DFT results

Q: What does TASK give for H interstitial near the amorphous La2O3/amorphous SiO2 interface (1.6 Å from interface 1 in a-La2O3, coordinated by 1 La and 1 O in the +1 charge state and by 3 La in the -1 charge state) (remark: one site in one model; not converged with the cell's size; its depth differs with its charge; the same calculation in HSE06 missed its lab check)?
A: The transition level above valence band of amorphous La2O3 (+1/-1) is 2.81 eV.